DFT results

With r²SCAN, we obtain for an O atom (bonded to 1 In and 2 Ga at 1.88 to 2.13 Å) in a-InGaZnO4 at a low density of 4.75 g/cm³ (quenched structure 6, no defects) (remark: such values missed their lab check; a learned potential made the glass) a ¹⁷O C_Q of 4.15 MHz and an electric field gradient asymmetry parameter of 0.53.
With LAK on r2SCAN geometries, we obtain for an O atom (bonded to 3 Ga; to 4 Ga without the defect; 3.39 Å from the defect) at interstitial H (charge -1; as H on metal; nearest metals Ga at 1.6 Å, Ga at 2.4 Å, Ga at 2.9 Å, Ga at 3.0 Å and Zn at 3.1 Å) in a-GaZnO (Ga:Zn = 5:1) (remark: such values missed their lab check; a learned potential made the glass; usually not the lowest form at this charge) a ¹⁷O C_Q of 3.27 MHz.
Calculations on an O atom (bonded to 1 In, 1 Ga and 2 Zn; to 1 In, 1 Ga and 1 Zn without the defect; 3.55 Å from the defect) at interstitial H (charge -1; as H on metal; nearest metals Zn at 1.7 Å, Ga at 1.7 Å, Zn at 2.9 Å, Zn at 3.0 Å and In at 3.3 Å) in amorphous In-Ga-Zn-O (In:Ga:Zn = 1:1:2) with r²SCAN (remark: such values missed their lab check; a learned potential made the glass; usually not the lowest form at this charge; includes a lasting rearrangement of the glass) yield a ¹⁷O C_Q of 2.56 MHz and an electric field gradient asymmetry parameter of 0.86.
Calculations on an O atom (bonded to 3 Ga; 2.68 Å from the defect) at interstitial H (charge +1; as a hydroxyl; nearest metals Ga at 2.4 Å, Ga at 2.5 Å, Ga at 2.7 Å, Ga at 3.1 Å and Ga at 3.3 Å) in Ga2O3 in the amorphous phase with LAK on r2SCAN geometries (remark: such values missed their lab check; a learned potential made the glass; includes a lasting rearrangement of the glass) yield a ¹⁷O C_Q of 5.59 MHz.
Calculations on an O atom (bonded to 1 In and 3 Zn at 1.89 to 2.41 Å) in a-InZnO (In:Zn = 1:3) (quenched structure 4, no defects) with r²SCAN (remark: such values missed their lab check; a learned potential made the glass; the sign means little, as η is near 1) yield a ¹⁷O C_Q of -1.36 MHz and an electric field gradient asymmetry parameter of 0.92.
Calculations on an O atom (bonded to 2 In and 1 Ga; 3.22 Å from the defect) at an O vacancy (charge 0; the missing O was bonded to 1 In and 3 Zn; nearest metals Zn at 1.5 Å, Zn at 1.6 Å, In at 2.0 Å, Zn at 3.1 Å and Ga at 3.6 Å) in amorphous In-Ga-Zn oxide (In:Ga:Zn = 2:1:2) with LAK on r2SCAN geometries (remark: such values missed their lab check; a learned potential made the glass) yield a ¹⁷O C_Q of 3.85 MHz.
With r²SCAN, we obtain for an O atom (bonded to 2 In and 1 Ga; 2.90 Å from the defect) at an O vacancy holding one H (charge +1; as H on metal; the missing O was bonded to 3 In and 1 Zn; nearest metals In at 1.9 Å, In at 2.5 Å, In at 2.5 Å, Zn at 2.6 Å and In at 3.3 Å) in amorphous In-Ga-Zn-O (In:Ga:Zn = 5:1:3) (remark: such values missed their lab check; a learned potential made the glass; includes a lasting rearrangement of the glass) a ¹⁷O C_Q of 4.64 MHz and an electric field gradient asymmetry parameter of 0.39.
Calculations on an O atom (bonded to 1 In, 1 Ga and 1 Zn at 1.82 to 2.11 Å) in amorphous In-Ga-Zn-O (In:Ga:Zn = 2:2:1) (quenched structure 6, no defects) with r2SCAN with semicore states (remark: such values missed their lab check; a learned potential made the glass) yield a ¹⁷O C_Q of -3.16 MHz.